Calculated properties

r²SCAN+U fit to orders gives MoCuO4-III (transition: Néel) a mean-field Néel temperature by the fit to orders of 56 K, a Curie-Weiss temperature by the fit to orders of -39 K, a magnon bandwidth by the fit to orders of 37 meV and a magnon speed by the fit to orders of 18.6 km/s. r²SCAN fit to orders predicts that NiCrO4 in Cmcm (transition: Néel) has a mean-field Néel temperature by the fit to orders of 74 K, a Curie-Weiss temperature by the fit to orders of -45 K, a magnon bandwidth by the fit to orders of 22 meV and a magnon speed by the fit to orders of 6.5 km/s. Experimentally, it has a Curie-Weiss temperature of -105 K (orthorhombic).